Simulation summary

When V4SrCs2O12 [#123] is calculated with r²SCAN, the Sr quadrupolar coupling magnitude is 4.20 MHz, the highest Sr NQR frequency is 0.700 MHz, the EFG V_zz (V) is -4.47 ×10²¹ V/m², the electric field gradient asymmetry η at the vanadium nucleus is 0.36, the V quadrupolar coupling magnitude is 5.62 MHz and the highest V NQR frequency is 1.19 MHz.
When Ba2GdCu3O7 [Pmmm] is calculated with r²SCAN, the elastic constant C11 is 234 GPa, the elastic constant C12 is 123 GPa, the elastic constant C13 is 69.8 GPa, the elastic constant C22 is 262 GPa, the elastic constant C23 is 66.3 GPa and the elastic constant C33 is 168 GPa.
When Sn4ZnNi3La2 [#115] is calculated with r²SCAN, the ρλ along the worst axis is 26.8 ×10⁻¹⁶ Ω m².
We ran r²SCAN on V2TaTlO8 [#62] and found that its number of electrons in occupied 3d states per V atom is 2.9, its centroid of the occupied V 3d PDOS (E_VBM = 0) is -3.03 eV, its number of electrons in occupied 2p states per O atom is 4.8 and its centroid of the occupied O 2p PDOS (E_VBM = 0) is -2.12 eV.